Computed values

SrGeSO6 (space group No. 149) | DFT (PBEsol) | stiffness matrix element C33: 167.3 GPa | stiffness matrix element C44: 49.52 GPa | ν (Hill average): 0.283 | polycrystalline longitudinal sound velocity: 6.885 km/s | speed of sound (shear waves, polycrystal): 3.787 km/s | θ_D^el: 553.3 K
TiRuGe (space group No. 189) | DFT (PBEsol) | stiffness matrix element C33: 250.0 GPa | stiffness matrix element C44: 92.31 GPa | ν (Hill average): 0.319 | polycrystalline longitudinal sound velocity: 6.134 km/s | speed of sound (shear waves, polycrystal): 3.161 km/s | θ_D^el: 430.3 K
Ba2TiCuN (space group No. 123) | DFT (PBEsol) | stiffness matrix element C33: 210.5 GPa | stiffness matrix element C44: 20.99 GPa | ν (Hill average): 0.281 | polycrystalline longitudinal sound velocity: 3.940 km/s | speed of sound (shear waves, polycrystal): 2.175 km/s | θ_D^el: 246.2 K
MgCaTe2 (space group No. 123) | vdW-DF3-opt1 | stiffness matrix element C33: 96.46 GPa | stiffness matrix element C44: 22.05 GPa | ν (Hill average): 0.240 | polycrystalline longitudinal sound velocity: 4.226 km/s | speed of sound (shear waves, polycrystal): 2.473 km/s | θ_D^el: 266.7 K
AgRu7 (space group No. 123) | HSE12 | stiffness matrix element C33: 395.1 GPa | stiffness matrix element C44: 154.1 GPa | ν (Hill average): 0.260 | polycrystalline longitudinal sound velocity: 6.296 km/s | speed of sound (shear waves, polycrystal): 3.588 km/s | θ_D^el: 495.9 K
Hf2RuAl3 (space group R-3m) | DFT (PBEsol) | stiffness matrix element C33: 290.1 GPa | stiffness matrix element C44: 97.69 GPa | Drude ħω_p (rms average over x, y and z): 3.732 eV | intraband plasma energy for polarisation parallel to the basal plane: 3.456 eV | c-axis Drude plasma frequency: 4.231 eV | direction-averaged ρλ: 12.34 10⁻¹⁶ Ω m²
Sc2Au3Ag (space group No. 99) | r2SCAN meta-GGA | stiffness matrix element C33: 225.3 GPa | stiffness matrix element C44: 53.59 GPa | Drude ħω_p (rms average over x, y and z): 4.264 eV | intraband plasma energy for polarisation parallel to the basal plane: 4.622 eV | c-axis Drude plasma frequency: 3.439 eV | direction-averaged ρλ: 17.98 10⁻¹⁶ Ω m²
Hf2SnPtTe8 (space group No. 156) | rVV10 | stiffness matrix element C33: 42.37 GPa | stiffness matrix element C44: 10.01 GPa | ν (Hill average): 0.305